DFT results

Within mTASK, AlPdTiLi [F-43m, No. 216] is found to have an average electron effective mass of 3.00 m_e. ordered MgGe0.5Si0.5As2 [I-4, No. 82] was studied in LDA (remark: doubtful), where its average electron effective mass equals 0.10 m_e. Sn3Ge3Se2Te4 [Cm, No. 8] was studied in rev-vdW-DF2 (remark: doubtful: the gap is so narrow that the bands may be inverted), where its average electron effective mass equals 0.22 m_e. ZnAu2SiS2Se2 [C2, No. 5] was studied in PBEsol, where its average electron effective mass equals 0.18 m_e. Ga2InAg3O6 [C2/m, No. 12] was studied in PBEsol, where its average electron effective mass equals 0.31 m_e. Within PBEsol, Al2CuAsTe2 [I-4m2, No. 119] is found to have an average electron effective mass of 0.15 m_e. BiHgCsBr3Cl3 [P1, No. 1] was studied in LDA, where its average electron effective mass equals 0.93 m_e. BaSrB2Se5 [P1] was studied in r2SCAN (remark: doubtful), where its average electron effective mass equals 1.54 m_e. ordered MgTe0.2Se0.8 [Immm, No. 71] was studied in MGGAC (remark: doubtful), where its average electron effective mass equals 0.32 m_e. YCaPS [R3m, No. 160] was studied in PBEsol, where its average electron effective mass equals 0.26 m_e. ordered Zn0.5Hg0.5S0.5Se0.5 [Cc, No. 9] was studied in AK13, where its average electron effective mass equals 0.17 m_e. NaHSeO4 [I-4, No. 82] was studied in PBEsol, where its average electron effective mass equals 0.53 m_e.